Crystal; Symmetry; Theory; Lattice parameter a [Å]; Unit-cell edge length b [Å]; Lattice constant c [Å]; Crystallographic density Dx [g/cm³]; Nearest-neighbor distance averaged over all atoms [Å]; Shortest Zr–X distance (X in the first shell) [Å]
HfZr3O8; Pmm2; PBEsol; 3.579; 7.155; 5.165; 7.285; 2.070; 2.071